DFT (PBEsol) run on CaIn5O8 (F-43m), Pb substituting for In (4-fold site), 1 in 20 (remark: doubtful) finished: substitution energy = 0.1 eV
r2SCAN meta-GGA run on Ga3InP2Sb2 (P-4m2), substitutional Ge on the Ga site (Ge_Ga) (next to 4 Sb), sublattice concentration 1/12 finished: lattice constant a = 4.195 Å, lattice constant c = 11.81 Å, mean distance from the doped site to its 4 nearest neighbours = 2.660 Å, change in volume per atom = 0.863 %
DFT-LDA run on YCu2Ga2 intermetallic (I4/mmm) finished: density of states within about 0.4 eV of the Fermi level = 0.486 states/eV per atom
HSE06 hybrid DFT run on Mg6Ag2Ga intermetallic (P-3m1), neutral Mg vacancy (V_Mg) (next to 3 Ag, 1 Ga and 10 Mg), 36-site supercell, all Δμ = 0 relative to the elemental phases (remark: doubtful: it includes the strain energy of another functional's geometry) finished: defect formation energy = 0.3 eV
DFT (PBEsol) run on FeSr2AsO6 (I4/m), substitutional Mn on the Fe site (Mn_Fe), sublattice concentration 1/4 (remark: not the ground state; doubtful: the moment doesn't fit the electron count, so bands are partly filled on this k-mesh) finished: net spin moment of the cell = 18.49 μB, largest spin moment on one atom = 3.764 μB
HSE06 hybrid DFT run on HfNb2N (P4/nmm), (100) surface, 4.9 Å film finished: work function = 3.4 eV
DFT-LDA run on HgCd5S4Se2 (P3m1), substitutional Bi on the Hg site (Bi_Hg), sublattice concentration 1/4 finished: calculated widest gap near the Fermi level = 0.531 eV, calculated gap between filled and empty levels = 0.000 eV
HSE06 hybrid DFT run on ilmenite NbLiO3, substitutional Ga on the Li site (Ga_Li), sublattice concentration 1/8 finished: substitution energy = 3.8 eV
PET-MAD-S 1.6 (machine-learned potential) run on Zr3MoHf2Ta2C4N4 (C2/m) (remark: doubtful: the cell and its end members may not have kept one structure) finished: energy of mixing from Zr2HfTaC2N2 and Mo2HfTaC2N2 in the C2/m structure = -16.89 meV/atom
HSE06 hybrid DFT run on Ti13Co2 intermetallic (P-1), neutral Ti vacancy (V_Ti) (site 2 of 7), Ti-rich limit, 30-atom supercell (remark: doubtful: it includes the strain energy of another functional's geometry) finished: defect formation energy = 1.6 eV
r2SCAN meta-GGA run on titanium niobium silicide Ti2NbSi2 (P4/mbm), substitutional Zr on the Ti site (Zr_Ti), sublattice concentration 1/12 finished: density of states within about 0.4 eV of the Fermi level = 0.482 states/eV per atom
r2SCAN+SOC run on potassium niobium chloride K2NbCl6 (P-3m1), (0001) surface, 11.3-Å-thick slab finished: work function = 4.1 eV